Calculated properties

bare (100) surface of TiC, ordered monolayer of the phosphonic acid C6H7O3P (R-PO(OH)2 → RPO3H* + ½ H2, R = phenyl), 3.06 molecules/nm², 2 per cell
functional: rev-vdW-DF2
remark: this kind of calculation missed its lab check
coating thickness t (highest atom of the surface before coating to highest atom of the monolayer, H ignored): 6.6 Å

amorphous InGaZnO4 with 6.9 OH per nm², band of the O-H stretch of weakly hydrogen-bonded OH bonded to Ga (one mode per cell) at the reacting site before the step O-H* + HfCl4 → O-HfCl3* + HCl, 1.2 nm² cell
functional: r2SCAN+rVV10
remark: not checked against measurements; one small patch, and a learned potential made the glass
IR intensity per cell with the field normal to the surface: 0.9 km/mol

reaction Co(iPr-amd)2* → Co(CH3CH(CH3)NC(CH2)NCH(CH3)CH3)(iPr-amd)* + H* on Si-terminated CoSi2(111) precovered with 6.1 Co per nm², 1.49 nm² cell, iPr-amd: N,N'-diisopropylacetamidinate
functional: harmonic transition-state theory on rev-vdW-DF2
remark: this method missed its lab check on clean surfaces' barriers; the program warned about an electronic state; may be too fast, as any rise to the separated fragments isn't counted
lg(k_fwd/s⁻¹) at 200 °C: 3.7
lg(k_fwd/s⁻¹) at 300 °C: 5.1
lg(k_fwd/s⁻¹) at 400 °C: 6.1
reactive sticking coefficient at 300 °C (log10): 0.0

V2N (vanadium nitride) in P-31m, #162, Ga atom occupying a vanadium lattice site
functional: r²SCAN
remark: not checked against measurements
Ga impurity formation energy, referenced to bulk Ga and bulk V: 2.75 eV